DFT results

monoclinic Lu2(CN2)3 (lutetium carbodiimide) (C2/m, monoclinic) | r2SCAN | K0 70 GPa
tetragonal Zn5Ga10Ge5As4P16 (I-4, tetragonal) | r2SCAN | formation energy from the elements -0.39 eV per atom